Crystal  Symmetry  Case  Method  Remark  Result
triclinic Co$_2$B$_2$O$_5$  P$\bar{1}$  -  DFT (r2SCAN)  doubtful: the cell isn't fully relaxed  largest spin moment on one atom 2.653 μB
triclinic ordered GeS$_{0.375}$Se$_{0.625}$  P1  neutral O at an interstitial site ($\mathrm{O_{i}}$), 32-atom cell  r2SCAN+rVV10  -  largest shift of a host atom 0.630 Å
monoclinic ordered InAs$_{0.4}$Sb$_{0.6}$  C2/m  neutral Sb-site vacancy ($\mathrm{V_{Sb}}$) (site 1 of 2), 30-atom cell  hybrid DFT (HSE06)  -  density of states within about 0.4 eV of the Fermi level 0.369 states/eV per atom
rhombohedral NiTaSi(10$\bar{1}$1) surface  R$\bar{3}$m  6.6 Å film  PBEsol+DMFT  -  calculated band gap 0.00 eV
monoclinic Ga$_4$Ni$_2$Ca$_3$  C2/m  -  DFT (r2SCAN)  -  shortest distance between two atoms 2.361 Å
rhombohedral SnInNi$_3$S$_2$  R$\bar{3}$m  neutral Sn on the In site ($\mathrm{Sn_{In}}$), 28-atom cell  PBEsol+DMFT  -  largest lasting moment of a d shell in the paramagnet 0.069 μB; largest instantaneous moment of a d shell 0.982 μB
monoclinic HgAgRbSe$_2$  C2/m  -  DFT (r2SCAN)  -  volume 30.6 Å³/atom
tetragonal Mo$_3$Ta$_2$(101) surface  P4/mmm  12.5 Å film  MACE-MPA-0 (machine-learned potential)  -  surface energy 3.29 J/m2
La3Ru2Sn7  P2/m  Sb substituting for Sn (site 3 of 4), 1 in 14  DFT (r2SCAN)  -  lattice constant a 4.729 Å; lattice constant b 4.716 Å; lattice constant c 14.15 Å; mean distance from the doped site to its 2 nearest neighbours 2.584 Å; change in volume per atom -0.056 %
Fe2Ir5Ni2  C2/m  (110) surface, 10.6 Å film  DFT (LDA)  not the ground state  density of states within about 0.2 eV of the Fermi level 1.503 states/eV per atom; spin polarisation near the Fermi level -0.16 %; largest spin moment on one atom 2.680 μB
monoclinic Mo$_4$TaS$_{10}$  Cm  neutral S-site vacancy ($\mathrm{V_{S}}$) (site 7 of 10), 30-atom cell, from the pure elements  r2SCAN+SOC  doubtful: it includes the strain energy of another functional's geometry  formation energy 2.96 eV
orthorhombic ZnAg$_2$Ca$_3$(100) surface  Cmmm  10.2 Å film  hybrid DFT (HSE06)  -  work function 2.74 eV
tetragonal Ga$_2$NiRuLa  P4/nmm  neutral Ru on the Ga site ($\mathrm{Ru_{Ga}}$) (5-fold site), 30-atom cell, from the pure elements  hybrid DFT (HSE06)  doubtful: it includes the strain energy of another functional's geometry  formation energy 2.14 eV
monoclinic ordered Zr$_{0.5}$Ti$_{0.5}$Te$_2$  P2/m  Sc-for-Zr substitution ($\mathrm{Sc_{Zr}}$), 1 in 4  r2SCAN+rVV10  -  density of states within about 0.4 eV of the Fermi level 0.295 states/eV per atom
tetragonal Pd$_5$ZrSc$_4$  P4/mmm  -  DFT (r2SCAN)  -  volume 18.0 Å³/atom
monoclinic Rh$_2$Y$_5$O$_{12}$  C2/m  -  SevenNet-0 (machine-learned potential)  -  elastic Debye temperature 427.6 K
tetragonal NiZrSi  P4/nmm  -  DFT (r2SCAN)  -  density of states within about 0.2 eV of the Fermi level 0.550 states/eV per atom
monoclinic Ti$_3$Nb$_2$C$_5$  C2/m  neutral H at an interstitial site ($\mathrm{H_{i}}$), 30-atom cell  DFT (r2SCAN)  -  largest shift of a host atom 0.103 Å
hexagonal WNbTa$_2$S$_8$  P$\bar{6}$m2  neutral S-site vacancy ($\mathrm{V_{S}}$) (site 3 of 4), 36-atom cell, from the pure elements  rVV10  -  formation energy 2.90 eV
monoclinic Pt$_4$Sr$_2$Si$_3$  C2  neutral Pt-site vacancy ($\mathrm{V_{Pt}}$) (4-fold site), 36-atom cell  r2SCAN+SOC  doubtful: the cells may differ in a second way, such as a distortion that only some of them made, so their differences needn't come from the stated change  density of states within about 0.4 eV of the Fermi level 0.442 states/eV per atom
cubic NiRh$_3$(111) surface  Pm$\bar{3}$m  10.7 Å film  hybrid DFT (HSE06)  -  net magnetic moment 0.82 μB/atom
orthorhombic ZrGeSeTe$_3$  Cmc2$_1$  atomically thin sheet, 2 layers  rVV10  -  ionization energy 4.92 eV
BaPdZnAl  R3m  neutral Pd-on-Zn antisite, 32-atom cell, from the pure elements  MS1  doubtful: it includes the strain energy of another functional's geometry  formation energy -0.56 eV
tetragonal NiRu$_3$Y$_4$  I4/mmm  -  PET-OMat-S (machine-learned potential)  -  volume 19.6 Å³/atom